Task: estimate the PET-OMAD-S (machine-learned potential) result for Au3AsTe4 (I-42m) ((001) in-plane biaxial strain of +1.5%).
Answer: lowest zone-centre optic mode frequency (negative when imaginary) 14.13 cm-1

Q: What does PBEsol give for Sr2Zn3Al (P-6m2)?
A: The lowest zone-centre optic mode frequency (negative when imaginary) is 68.65 cm-1.

Task: estimate the PBEsol result for Sr4SbAs (P4/mmm).
Answer: lowest zone-centre optic mode frequency (negative when imaginary) 56.49 cm-1, basal-plane resistivity due to electron-phonon scattering at room temperature 26.82 uOhm cm, phonon-limited electrical resistivity ρc at room temperature 26.40 uOhm cm, electron-phonon coupling strength λ 0.182 and electron mean free path at room temperature 10.74 nm

Task: estimate the PBEsol result for trinickel aluminide (Ni3Al) (I4/mmm).
Answer: lowest zone-centre optic mode frequency (negative when imaginary) 201.1 cm-1

Task: estimate the PBEsol result for Zn2SiO4-III (Pnma) (-0.5% biaxial strain in the (010) plane).
Answer: lowest zone-centre optic mode frequency (negative when imaginary) 65.53 cm-1, average high-frequency dielectric constant 3.246 and directionally averaged long-wavelength refractive index 1.802
Experiment gives unstrained Zn2SiO4 (willemite) a refractive index of 1.691 (natural mineral).

Q: What does PBEsol give for In5PSb4 (R3m)?
A: The lowest zone-centre optic mode frequency (negative when imaginary) is 25.30 cm-1.

Task: estimate the HSE06 result for CaIrRh (Imma).
Answer: lowest zone-centre optic mode frequency (negative when imaginary) 47.73 cm-1

Task: estimate the r2SCAN result for Pb3MgSe2Te2 (R3m) ((10-10) in-plane biaxial strain of -1%).
Answer: lowest zone-centre optic mode frequency (negative when imaginary) 36.04 cm-1

Q: What does PET-MAD-S 1.6 (machine-learned potential) give for In4NP2As (R3m) (under 8 GPa pressure)?
A: The lowest zone-centre optic mode frequency (negative when imaginary) is 27.97 cm-1.

Task: estimate the PET-OMat-S (machine-learned potential) result for W2MoNi (P4/mmm).
Answer: lowest zone-centre optic mode frequency (negative when imaginary) 130.3 cm-1

Q: What does r2SCAN give for epsilon-bismuth oxide (Pccn) ((100) in-plane biaxial strain of +3%)?
A: The lowest zone-centre optic mode frequency (negative when imaginary) is 22.05 cm-1, the average high-frequency dielectric constant is 5.066 and the directionally averaged long-wavelength refractive index is 2.251.
Experimentally, unstrained Bi2O3 (α (bismite), P21/c) has a refractive index of 2.42 (at 589 nm).

Q: What does r2SCAN give for SrZrSO6 (P312) (+2.4% shear strain between [11-20] and [0001])?
A: The lowest zone-centre optic mode frequency (negative when imaginary) is 51.88 cm-1, the average high-frequency dielectric constant is 3.475 and the directionally averaged long-wavelength refractive index is 1.864.

Q: What does PET-OMat-S (machine-learned potential) give for CaLaPd2As2 (P-3m1)?
A: The lowest zone-centre optic mode frequency (negative when imaginary) is 64.64 cm-1.

Task: estimate the PBEsol result for CsNaSeF6 (P312) ((0001) in-plane biaxial strain of +2%).
Answer: lowest zone-centre optic mode frequency (negative when imaginary) 48.19 cm-1, average high-frequency dielectric constant 2.127, directionally averaged long-wavelength refractive index 1.458 and birefringence Δn (ne − no) -0.008

Q: What does MACE-MPA-0 (machine-learned potential) give for PdNi2InSb (P3m1) (at 2.5 GPa)?
A: The lowest zone-centre optic mode frequency (negative when imaginary) is 73.90 cm-1.

Q: What does PET-OMat-S (machine-learned potential) give for Ga2B4As3Sb3 (P3m1)?
A: The lowest zone-centre optic mode frequency (negative when imaginary) is 44.26 cm-1.

Q: What does PBEsol give for Ba2AuSb (R-3m)?
A: The lowest zone-centre optic mode frequency (negative when imaginary) is 39.20 cm-1, the isotropic average of the lattice thermal conductivity tensor at room temperature is 0.475 W/m-K and the mean phonon thermal conductivity κph at room temperature, excluding phonon-isotope scattering is 0.475 W/m-K.

Task: estimate the PBEsol result for Cu3AsS4 (P-43m) ([110] axis strained uniaxially by +2%).
Answer: lowest zone-centre optic mode frequency (negative when imaginary) 79.46 cm-1

Task: estimate the PET-MAD-S 1.6 (machine-learned potential) result for SrAgZn2Sn (Imm2).
Answer: lowest zone-centre optic mode frequency (negative when imaginary) 61.20 cm-1

Q: What does vdW-DF3-opt2 give for TiNbC2 (R3m)?
A: The lowest zone-centre optic mode frequency (negative when imaginary) is 195.1 cm-1.

Task: estimate the PBEsol result for IrGaAl2 (Cmcm).
Answer: lowest zone-centre optic mode frequency (negative when imaginary) 76.55 cm-1, electron-phonon coupling strength λ 0.290 and electron mean free path at room temperature 9.472 nm

Task: estimate the PET-OMat-S (machine-learned potential) result for PdCu4Sn (F-43m).
Answer: lowest zone-centre optic mode frequency (negative when imaginary) 46.95 cm-1

Q: What does r2SCAN give for CsRbMg3SiAs4 (P2)?
A: The lowest zone-centre optic mode frequency (negative when imaginary) is 42.10 cm-1, the average high-frequency dielectric constant is 6.260 and the directionally averaged long-wavelength refractive index is 2.502.

Task: estimate the PBEsol result for NaLiHgF6 (P312).
Answer: lowest zone-centre optic mode frequency (negative when imaginary) -56.26 cm-1

Q: What does PBEsol give for BaCaW2O8 (I-4m2)?
A: The lowest zone-centre optic mode frequency (negative when imaginary) is -30.92 cm-1, the average high-frequency dielectric constant is 3.195, the directionally averaged long-wavelength refractive index is 1.788 and the birefringence Δn (ne − no) is 0.100.

Q: What does r2SCAN give for PbSnSeS (Pmm2) ((100) in-plane biaxial strain of +3%)?
A: The lowest zone-centre optic mode frequency (negative when imaginary) is -128.2 cm-1.

Q: What does r2SCAN give for AgRb2GaF6 (P-3m1)?
A: The lowest zone-centre optic mode frequency (negative when imaginary) is 48.38 cm-1, the average high-frequency dielectric constant is 2.049, the directionally averaged long-wavelength refractive index is 1.431 and the birefringence Δn (ne − no) is 0.041.

Q: What does PBEsol give for Rb2Cu2HfS4 (C222)?
A: The lowest zone-centre optic mode frequency (negative when imaginary) is 52.97 cm-1, the average high-frequency dielectric constant is 5.240 and the directionally averaged long-wavelength refractive index is 2.289.

Task: estimate the HSE06 result for NaRa2O6I (Fm-3m).
Answer: lowest zone-centre optic mode frequency (negative when imaginary) 83.75 cm-1

Task: estimate the SOGGA result for YSi2 (P6/mmm) (+0.8% uniaxial strain along [0001]).
Answer: lowest zone-centre optic mode frequency (negative when imaginary) 143.0 cm-1

Task: estimate the r2SCAN result for ScAl3N4 (R3m).
Answer: lowest zone-centre optic mode frequency (negative when imaginary) 97.55 cm-1, average high-frequency dielectric constant 4.918, directionally averaged long-wavelength refractive index 2.218 and birefringence Δn (ne − no) -0.054

Task: estimate the PET-MAD-S 1.6+D3(BJ) (machine-learned potential) result for AlGa3S4F4 (P3m1).
Answer: lowest zone-centre optic mode frequency (negative when imaginary) 70.80 cm-1